compound & system & method & remark & decimal logarithm of the uptake-rate ratio H:SiGe to SiO₂ at 150 °C & decimal logarithm of the uptake-rate ratio H:SiGe to SiO₂ at 250 °C & decimal logarithm of the uptake-rate ratio H:SiGe to SiO₂ at 350 °C \\
\hline
Si0.5Ge0.5(100)-(2×1), with one H on each dimer atom versus amorphous SiO2 with 4.1 OH per nm² & initial uptake of bis(cyclopentadienyl)ruthenium with no inhibitor, precursor at 10 Pa & transition-state theory on optB88-vdW//r²SCAN+rVV10 (no better than guessing on published processes) & r2SCAN+rVV10 missed its lab check on sticking probabilities; first steps on ideal surfaces, not a film's selectivity; one patch of a glass that a learned potential made; the slab has a lower form; this approach missed its lab check on selectivity & -1.6 & -2.1 & -2.4 \\